| Formula | Space group | Case | Theory | Remark | Relaxed ΔW_sep per Ag atom (bulk-to-surface E_seg, negative if embrittling) [eV] | Relative shift of the relaxed separation work from the pure-crystal value [%] |
|---|---|---|---|---|---|---|
| Cu | Fm-3m | cleavage through a sheet of Ag on Cu sites in the (111) plane, 2.01 Ag per nm² or 1 per 9 primitive cells of the plane, neutral cell, cut between atomic planes 2.06 Å apart | r2SCAN+rVV10 on r2SCAN geometries | the same calculation in r2SCAN missed its lab check | -0.56 | -4.9 |